Computed values

r2SCAN + Boltzmann transport with a constant mean free path run on famatinite-type AsCu3Se4, structure optimized with r2SCAN (remark: not checked against measurements) finished: relative resistivity change in a transverse magnetic field (orbital effect, averaged over three axes, B times mean free path of 100 T nm) = 2.2 %, relative resistivity change in a transverse magnetic field (orbital effect, averaged over three axes, B times mean free path of 1000 T nm) = 73 %, longitudinal orbital MR ratio [ρ(B) − ρ(0)]/ρ(0) at Bℓ = 100 T nm, three-axis mean = 1.9 %, longitudinal orbital MR ratio [ρ(B) − ρ(0)]/ρ(0) at Bℓ = 1000 T nm, three-axis mean = 31 %
LAK + Boltzmann transport with a constant mean free path run on Heusler AlCu2Ti, structure optimized with r2SCAN (remark: not checked against measurements) finished: relative resistivity change in a transverse magnetic field (orbital effect, averaged over three axes, B times mean free path of 100 T nm) = 0.16 %, relative resistivity change in a transverse magnetic field (orbital effect, averaged over three axes, B times mean free path of 1000 T nm) = 9.3 %, longitudinal orbital MR ratio [ρ(B) − ρ(0)]/ρ(0) at Bℓ = 100 T nm, three-axis mean = 0.24 %, longitudinal orbital MR ratio [ρ(B) − ρ(0)]/ρ(0) at Bℓ = 1000 T nm, three-axis mean = 13 %
HSE06 + Boltzmann transport with a constant mean free path run on CNb2P MAX phase, structure optimized with r2SCAN (remark: not checked against measurements) finished: relative resistivity change in a transverse magnetic field (orbital effect, averaged over three axes, B times mean free path of 100 T nm) = 1.0 %, relative resistivity change in a transverse magnetic field (orbital effect, averaged over three axes, B times mean free path of 1000 T nm) = 30 %, longitudinal orbital MR ratio [ρ(B) − ρ(0)]/ρ(0) at Bℓ = 100 T nm, three-axis mean = 0.38 %, longitudinal orbital MR ratio [ρ(B) − ρ(0)]/ρ(0) at Bℓ = 1000 T nm, three-axis mean = 12 %
HSE06 + Boltzmann transport with a constant mean free path run on lanthanum iridium silicide LaIr2Si2 (space group P4/nmm), structure optimized with r2SCAN (remark: not checked against measurements) finished: relative resistivity change in a transverse magnetic field (orbital effect, averaged over three axes, B times mean free path of 100 T nm) = 0.68 %, relative resistivity change in a transverse magnetic field (orbital effect, averaged over three axes, B times mean free path of 1000 T nm) = 24 %, longitudinal orbital MR ratio [ρ(B) − ρ(0)]/ρ(0) at Bℓ = 100 T nm, three-axis mean = 0.19 %, longitudinal orbital MR ratio [ρ(B) − ρ(0)]/ρ(0) at Bℓ = 1000 T nm, three-axis mean = 4.1 %
PBEsol + Boltzmann transport with a constant mean free path run on LaPdO3 (space group Pnma), r2SCAN structure, axes c < a < b (remark: not checked against measurements) finished: relative resistivity change in a transverse magnetic field (orbital effect, averaged over three axes, B times mean free path of 100 T nm) = 1.6 %, relative resistivity change in a transverse magnetic field (orbital effect, averaged over three axes, B times mean free path of 1000 T nm) = 38 %, longitudinal orbital MR ratio [ρ(B) − ρ(0)]/ρ(0) at Bℓ = 100 T nm, three-axis mean = 1.2 %, longitudinal orbital MR ratio [ρ(B) − ρ(0)]/ρ(0) at Bℓ = 1000 T nm, three-axis mean = 19 %
LAK + Boltzmann transport with a constant mean free path run on IPdTe (space group P4_2/mmc), structure optimized with r2SCAN (remark: not checked against measurements; without dispersion, so weakly bound layers or chains may lie too far apart) finished: relative resistivity change in a transverse magnetic field (orbital effect, averaged over three axes, B times mean free path of 100 T nm) = 1.1 %, relative resistivity change in a transverse magnetic field (orbital effect, averaged over three axes, B times mean free path of 1000 T nm) = 42 %, longitudinal orbital MR ratio [ρ(B) − ρ(0)]/ρ(0) at Bℓ = 100 T nm, three-axis mean = 0.78 %, longitudinal orbital MR ratio [ρ(B) − ρ(0)]/ρ(0) at Bℓ = 1000 T nm, three-axis mean = 15 %
PBEsol + Boltzmann transport with a constant mean free path run on LiPtGa2 intermetallic (space group Fm-3m), structure optimized with r2SCAN (remark: not checked against measurements) finished: relative resistivity change in a transverse magnetic field (orbital effect, averaged over three axes, B times mean free path of 100 T nm) = 0.97 %, relative resistivity change in a transverse magnetic field (orbital effect, averaged over three axes, B times mean free path of 1000 T nm) = 23 %, longitudinal orbital MR ratio [ρ(B) − ρ(0)]/ρ(0) at Bℓ = 100 T nm, three-axis mean = 1.1 %, longitudinal orbital MR ratio [ρ(B) − ρ(0)]/ρ(0) at Bℓ = 1000 T nm, three-axis mean = 22 %
PBEsol + Boltzmann transport with a constant mean free path run on ZrRuAs (space group P-62m), r2SCAN structure (remark: not checked against measurements) finished: relative resistivity change in a transverse magnetic field (orbital effect, averaged over three axes, B times mean free path of 100 T nm) = 2.9 %, relative resistivity change in a transverse magnetic field (orbital effect, averaged over three axes, B times mean free path of 1000 T nm) = 65 %, longitudinal orbital MR ratio [ρ(B) − ρ(0)]/ρ(0) at Bℓ = 100 T nm, three-axis mean = 1.4 %, longitudinal orbital MR ratio [ρ(B) − ρ(0)]/ρ(0) at Bℓ = 1000 T nm, three-axis mean = 29 %
HSE06 + Boltzmann transport with a constant mean free path run on yttrium rhenium boride YReB4 (space group Pbam), relaxed using the r2SCAN functional, c the shortest axis and b the longest (remark: not checked against measurements) finished: relative resistivity change in a transverse magnetic field (orbital effect, averaged over three axes, B times mean free path of 100 T nm) = 2.2 %, relative resistivity change in a transverse magnetic field (orbital effect, averaged over three axes, B times mean free path of 1000 T nm) = 55 %, longitudinal orbital MR ratio [ρ(B) − ρ(0)]/ρ(0) at Bℓ = 100 T nm, three-axis mean = 0.65 %, longitudinal orbital MR ratio [ρ(B) − ρ(0)]/ρ(0) at Bℓ = 1000 T nm, three-axis mean = 11 %
r2SCAN + SOC + Boltzmann transport with a constant mean free path run on lanthanum ruthenium germanide LaRu2Ge2 (space group I4/mmm), structure optimized with r2SCAN (remark: not checked against measurements) finished: relative resistivity change in a transverse magnetic field (orbital effect, averaged over three axes, B times mean free path of 100 T nm) = 0.45 %, relative resistivity change in a transverse magnetic field (orbital effect, averaged over three axes, B times mean free path of 1000 T nm) = 18 %, longitudinal orbital MR ratio [ρ(B) − ρ(0)]/ρ(0) at Bℓ = 100 T nm, three-axis mean = 0.096 %, longitudinal orbital MR ratio [ρ(B) − ρ(0)]/ρ(0) at Bℓ = 1000 T nm, three-axis mean = 2.4 %
r2SCAN + Boltzmann transport with a constant mean free path run on LiLaGe2 (space group Pnma), r2SCAN structure, axes b < a < c (remark: not checked against measurements) finished: relative resistivity change in a transverse magnetic field (orbital effect, averaged over three axes, B times mean free path of 100 T nm) = 2.2 %, relative resistivity change in a transverse magnetic field (orbital effect, averaged over three axes, B times mean free path of 1000 T nm) = 62 %, longitudinal orbital MR ratio [ρ(B) − ρ(0)]/ρ(0) at Bℓ = 100 T nm, three-axis mean = 0.71 %, longitudinal orbital MR ratio [ρ(B) − ρ(0)]/ρ(0) at Bℓ = 1000 T nm, three-axis mean = 16 %
PBEsol + Boltzmann transport with a constant mean free path run on maslovite (BiPtTe), structure optimized with r2SCAN (remark: not checked against measurements; without dispersion, so weakly bound layers or chains may lie too far apart) finished: relative resistivity change in a transverse magnetic field (orbital effect, averaged over three axes, B times mean free path of 100 T nm) = 1.5 %, relative resistivity change in a transverse magnetic field (orbital effect, averaged over three axes, B times mean free path of 1000 T nm) = 47 %, longitudinal orbital MR ratio [ρ(B) − ρ(0)]/ρ(0) at Bℓ = 100 T nm, three-axis mean = 0.76 %, longitudinal orbital MR ratio [ρ(B) − ρ(0)]/ρ(0) at Bℓ = 1000 T nm, three-axis mean = 28 %
HSE06 + Boltzmann transport with a constant mean free path run on barium copper arsenide BaCu6As2 (space group P4/mmm), structure optimized with r2SCAN (remark: not checked against measurements) finished: relative resistivity change in a transverse magnetic field (orbital effect, averaged over three axes, B times mean free path of 100 T nm) = 0.56 %, relative resistivity change in a transverse magnetic field (orbital effect, averaged over three axes, B times mean free path of 1000 T nm) = 23 %, longitudinal orbital MR ratio [ρ(B) − ρ(0)]/ρ(0) at Bℓ = 100 T nm, three-axis mean = 0.095 %, longitudinal orbital MR ratio [ρ(B) − ρ(0)]/ρ(0) at Bℓ = 1000 T nm, three-axis mean = 2.4 %
HSE06 + Boltzmann transport with a constant mean free path run on Lu2Ni12P7 (space group P-6), r2SCAN structure (remark: not checked against measurements) finished: relative resistivity change in a transverse magnetic field (orbital effect, averaged over three axes, B times mean free path of 100 T nm) = 1.9 %, relative resistivity change in a transverse magnetic field (orbital effect, averaged over three axes, B times mean free path of 1000 T nm) = 71 %, longitudinal orbital MR ratio [ρ(B) − ρ(0)]/ρ(0) at Bℓ = 100 T nm, three-axis mean = 0.97 %, longitudinal orbital MR ratio [ρ(B) − ρ(0)]/ρ(0) at Bℓ = 1000 T nm, three-axis mean = 21 %
PBEsol + Boltzmann transport with a constant mean free path run on strontium ruthenium phosphide SrRu2P2 (space group I4/mmm), structure optimized with r2SCAN (remark: not checked against measurements) finished: relative resistivity change in a transverse magnetic field (orbital effect, averaged over three axes, B times mean free path of 100 T nm) = 0.36 %, relative resistivity change in a transverse magnetic field (orbital effect, averaged over three axes, B times mean free path of 1000 T nm) = 16 %, longitudinal orbital MR ratio [ρ(B) − ρ(0)]/ρ(0) at Bℓ = 100 T nm, three-axis mean = 0.058 %, longitudinal orbital MR ratio [ρ(B) − ρ(0)]/ρ(0) at Bℓ = 1000 T nm, three-axis mean = 1.7 %
PBEsol + Boltzmann transport with a constant mean free path run on LaNiP (space group P63/mmc), r2SCAN structure (remark: not checked against measurements) finished: relative resistivity change in a transverse magnetic field (orbital effect, averaged over three axes, B times mean free path of 100 T nm) = 1.6 %, relative resistivity change in a transverse magnetic field (orbital effect, averaged over three axes, B times mean free path of 1000 T nm) = 49 %, longitudinal orbital MR ratio [ρ(B) − ρ(0)]/ρ(0) at Bℓ = 100 T nm, three-axis mean = 0.32 %, longitudinal orbital MR ratio [ρ(B) − ρ(0)]/ρ(0) at Bℓ = 1000 T nm, three-axis mean = 4.2 %
HSE06 + Boltzmann transport with a constant mean free path run on ThCr2Si2-type Ir2Si2Y, structure optimized with r2SCAN (remark: not checked against measurements) finished: relative resistivity change in a transverse magnetic field (orbital effect, averaged over three axes, B times mean free path of 100 T nm) = 0.28 %, relative resistivity change in a transverse magnetic field (orbital effect, averaged over three axes, B times mean free path of 1000 T nm) = 13 %, longitudinal orbital MR ratio [ρ(B) − ρ(0)]/ρ(0) at Bℓ = 100 T nm, three-axis mean = 0.16 %, longitudinal orbital MR ratio [ρ(B) − ρ(0)]/ρ(0) at Bℓ = 1000 T nm, three-axis mean = 10 %
r2SCAN + SOC + Boltzmann transport with a constant mean free path run on barium copper arsenide BaCuAs (space group P6_3/mmc), structure optimized with r2SCAN (remark: not checked against measurements; without dispersion, so weakly bound layers or chains may lie too far apart; its Fermi surface is small, so slight doping could change this greatly; it has a gap, or nearly one, in some functional, so may be no metal) finished: relative resistivity change in a transverse magnetic field (orbital effect, averaged over three axes, B times mean free path of 100 T nm) = 2.9 %, relative resistivity change in a transverse magnetic field (orbital effect, averaged over three axes, B times mean free path of 1000 T nm) = 200 %, longitudinal orbital MR ratio [ρ(B) − ρ(0)]/ρ(0) at Bℓ = 100 T nm, three-axis mean = 0.099 %, longitudinal orbital MR ratio [ρ(B) − ρ(0)]/ρ(0) at Bℓ = 1000 T nm, three-axis mean = 1.7 %
HSE06 + Boltzmann transport with a constant mean free path run on zirconium silver antimonide Zr5AgSb3 (space group P6_3/mcm), structure optimized with r2SCAN (remark: not checked against measurements) finished: relative resistivity change in a transverse magnetic field (orbital effect, averaged over three axes, B times mean free path of 100 T nm) = 3.3 %, relative resistivity change in a transverse magnetic field (orbital effect, averaged over three axes, B times mean free path of 1000 T nm) = 62 %, longitudinal orbital MR ratio [ρ(B) − ρ(0)]/ρ(0) at Bℓ = 100 T nm, three-axis mean = 1.4 %, longitudinal orbital MR ratio [ρ(B) − ρ(0)]/ρ(0) at Bℓ = 1000 T nm, three-axis mean = 21 %
HSE06 + Boltzmann transport with a constant mean free path run on LuCd3 (space group Cmcm), r2SCAN structure, axes c < a < b (remark: not checked against measurements) finished: relative resistivity change in a transverse magnetic field (orbital effect, averaged over three axes, B times mean free path of 100 T nm) = 2.6 %, relative resistivity change in a transverse magnetic field (orbital effect, averaged over three axes, B times mean free path of 1000 T nm) = 52 %, longitudinal orbital MR ratio [ρ(B) − ρ(0)]/ρ(0) at Bℓ = 100 T nm, three-axis mean = 1.0 %, longitudinal orbital MR ratio [ρ(B) − ρ(0)]/ρ(0) at Bℓ = 1000 T nm, three-axis mean = 17 %
LAK + Boltzmann transport with a constant mean free path run on Lu5Ir2 intermetallic (space group C2/c), crystal structure from r²SCAN, cell edges b, c, a in order of increasing length (remark: not checked against measurements) finished: relative resistivity change in a transverse magnetic field (orbital effect, averaged over three axes, B times mean free path of 100 T nm) = 3.5 %, relative resistivity change in a transverse magnetic field (orbital effect, averaged over three axes, B times mean free path of 1000 T nm) = 73 %, longitudinal orbital MR ratio [ρ(B) − ρ(0)]/ρ(0) at Bℓ = 100 T nm, three-axis mean = 1.9 %, longitudinal orbital MR ratio [ρ(B) − ρ(0)]/ρ(0) at Bℓ = 1000 T nm, three-axis mean = 37 %
r2SCAN + Boltzmann transport with a constant mean free path run on tetragonal LaC2 (space group I4/mmm), r2SCAN structure (remark: not checked against measurements) finished: relative resistivity change in a transverse magnetic field (orbital effect, averaged over three axes, B times mean free path of 100 T nm) = 0.90 %, relative resistivity change in a transverse magnetic field (orbital effect, averaged over three axes, B times mean free path of 1000 T nm) = 15 %, longitudinal orbital MR ratio [ρ(B) − ρ(0)]/ρ(0) at Bℓ = 100 T nm, three-axis mean = 0.15 %, longitudinal orbital MR ratio [ρ(B) − ρ(0)]/ρ(0) at Bℓ = 1000 T nm, three-axis mean = 3.3 %
r2SCAN + SOC + Boltzmann transport with a constant mean free path run on SrAg5 intermetallic (space group P6/mmm), structure optimized with r2SCAN (remark: not checked against measurements) finished: relative resistivity change in a transverse magnetic field (orbital effect, averaged over three axes, B times mean free path of 100 T nm) = 3.7 %, relative resistivity change in a transverse magnetic field (orbital effect, averaged over three axes, B times mean free path of 1000 T nm) = 65 %, longitudinal orbital MR ratio [ρ(B) − ρ(0)]/ρ(0) at Bℓ = 100 T nm, three-axis mean = 1.9 %, longitudinal orbital MR ratio [ρ(B) − ρ(0)]/ρ(0) at Bℓ = 1000 T nm, three-axis mean = 26 %
PBEsol + Boltzmann transport with a constant mean free path run on Li2PtIn intermetallic (space group F-43m), structure optimized with r2SCAN (remark: not checked against measurements) finished: relative resistivity change in a transverse magnetic field (orbital effect, averaged over three axes, B times mean free path of 100 T nm) = 0.36 %, relative resistivity change in a transverse magnetic field (orbital effect, averaged over three axes, B times mean free path of 1000 T nm) = 17 %, longitudinal orbital MR ratio [ρ(B) − ρ(0)]/ρ(0) at Bℓ = 100 T nm, three-axis mean = 0.20 %, longitudinal orbital MR ratio [ρ(B) − ρ(0)]/ρ(0) at Bℓ = 1000 T nm, three-axis mean = 6.9 %